[TASK] AgCd2AlSe4 (Pmn21): calculated Eg,dir^TASK − Eg,fund^TASK = 0.00 eV
[TASK] LiAlSe2 (I-42d): calculated Eg,dir^TASK − Eg,fund^TASK = 0.00 eV
[TASK] Cd3Zn2TeSe4 (Imm2): calculated Eg,dir^TASK − Eg,fund^TASK = 0.00 eV
[TASK] SrTiN2 (P4/nmm): calculated Eg,dir^TASK − Eg,fund^TASK = 0.00 eV